r2SCAN+rVV10 gives Y-substituted polar orthorhombic Hf0.5Zr0.5O2 with Y on 6.25% of cation sites and 1.56% of the O sites vacant to compensate it ((111)-oriented film, ε = 0% (biaxial), one Hf15Zr15Y2O63 special quasirandom structure, monodomain, x1 along the long cell axis, x3 along P referenced to fluorite) (remark: not checked against measurements) an elastic modulus C11 of 375 GPa, an elastic modulus C22 of 387 GPa, an elastic modulus C33 of 382 GPa, an elastic modulus C23 of 128 GPa, an elastic modulus C13 of 116 GPa and an elastic modulus C12 of 150 GPa.
PBEsol predicts that the band of the Si-H stretch of SiH bonded to Ru and three Si (one mode per cell) at the reacting site after the step Si-H* + RuCp2 → Si-Ru(C5H5)* + CpH on Si(100)-(2×1), with one H on each dimer atom (1.2 nm² cell) (remark: not checked against measurements; the product may have lower forms) has an IR intensity per cell with the field normal to the surface of 9.6 km/mol.
r2SCAN+rVV10 gives tetrakis(tert-butoxo)hafnium adsorbed on a full inhibitor layer of (dimethylamino)trimethylsilane (bound by SiMe3(NMe2) + H* → SiC3H9* + C2H7N; 2.5 per nm²), less one molecule per cell, on amorphous HfO2 with 6.7 OH per nm² (1.19 nm² cell) (remark: crowded by its periodic images; one patch of a glass that a learned potential made) a closest H···Hf contact, H of the molecule to Hf of the surface of 3.20 Å, a precursor Hf height above the top non-hydrogen atom of the undisturbed layer of 0.6 Å and a total Bader charge of the adsorbed molecule of 0.00 e.
r²SCAN gives an In atom (bonded to 5 O; 2.68 Å from the defect) at interstitial H (charge +1; as a hydroxyl; nearest metals Zn at 2.5 Å, Zn at 2.5 Å, In at 2.7 Å, Ga at 2.9 Å and Zn at 3.0 Å) in amorphous multicomponent oxide with In, Ga and Zn cations in a mole ratio of 1:3:6 (remark: not checked against measurements; a learned potential made the glass; the structure isn't a minimum in HSE06; without the cell's charged background, about 0.2 eV higher per unit of positive charge; with the core hole its sign may differ) an initial-state In 1s core-level shift (CLS) from the mean In binding energy in the defect-free film of 0.29 eV and an initial-state chemical shift of the In 1s XPS binding energy from the same atom's defect-free value of 0.09 eV.
rev-vdW-DF2//r2SCAN+rVV10 predicts that the reaction iPrOH → C3H7O* + H* (by C-H scission; iPrOH = isopropanol) on pristine Ru(0001) (1.01 nm² supercell) (remark: r2SCAN+rVV10 missed its lab check on barriers) has an E_a from the adsorbed state of 0.63 eV and an apparent activation energy relative to the separated reactants of -0.27 eV.
PBEsol on r2SCAN+rVV10 geometries predicts that scandium replacing aluminum paired with oxygen replacing nitrogen at the 180-degree domain wall on (10-10) in wurtzite AlN (zigzag IDB*, defect charge +1 e, positions (0.333, 0.667, 0) and (0.333, 0.667, 0.5) in fractions of the non-polar parent unit cell, 1 defect/93 Å² of domain wall, wall constrained to stay flat while moving) (remark: not checked against measurements) has a total barrier to moving the same area of domain wall with no defect present of 2.868 eV.
RPBE//rev-vdW-DF2 predicts that TiNBr3(a) → TiNBr2(a) + Br(a) on TiN(100)-N/Ti has an intrinsic activation energy of the surface step, from the adsorbed reactant of 0.42 eV.
rev-vdW-DF2 predicts that SiH3SiH2 adsorbed on the Si-terminated (111) face of C54-type TiSi2 after preadsorption of 10.3 Cl atoms per nm² (surface cell area 1.36 nm²) (remark: the surface itself rearranges; the layer rearranges into a higher form than its reference, and a lower one may exist; the layer has a lower arrangement that the search missed; may include a further rebuilding of the surface) has a total net Bader charge summed over the adsorbate atoms of 0.19 e, an adsorbate-induced work function change of -0.18 eV and a maximum harmonic vibrational wavenumber of the adsorbate of 2175 cm⁻¹.
HSE06 on r2SCAN geometries predicts that La-substituted In2O3 (Ia-3, 3.12% of In atoms replaced, dopant density 9.5×10²⁰ cm⁻³) (neutral dopant in a periodic supercell, site coordinated by 6 O, undoped r2SCAN lattice parameters, site symmetry 2, without SOC) (remark: not checked against measurements; another form is close in energy, and other methods may prefer it) has an impurity potential seen by electrons 1.21 eV from E_C at a crystal momentum transfer of 0.62 Å⁻¹ (rms matrix element × V_cell) of 54 eV Å³.
transition-state theory on RPBE//r2SCAN+rVV10 predicts that the reaction PH2* → PH* + H* (decomposition of an adsorbed fragment; the group's H moves to a surface Ge atom that is three or more bonds from its site, and its P atom bonds to a surface Sn atom that is bonded to its site) at the two atoms of one dimer (Ge-PH2 and Sn-H) on Ge(001)-(2×1), bare except at the reaction site (2.56 nm² surface cell) (remark: r2SCAN+rVV10 missed its lab check on barriers) has a log10 of the rate coefficient for crossing the barrier, in s⁻¹, at 300 °C of -6.8, a log10 of the rate coefficient for crossing the barrier, in s⁻¹, at 400 °C of -3.9 and a log10 of the rate coefficient for crossing the barrier, in s⁻¹, at 500 °C of -1.8.
PBE0-D3(BJ)//ωB97X-D3(BJ) predicts that the dissociative attachment process e + HOF → H⁻ + OF in the gas phase (remark: not checked against measurements) has a thermochemical reaction threshold ΔE(0 K) of 3.40 eV.
optB88-vdW//rev-vdW-DF2 predicts that the reaction Mo((CH3)3CN)2* + O* → Mo(CH3C(CH2)(CH3)N)((CH3)3CN)* + OH* on Mo(111) (remark: this method puts whole depositions too far uphill) has a ΔE of reaction with adsorbates at infinite separation of 0.52 eV.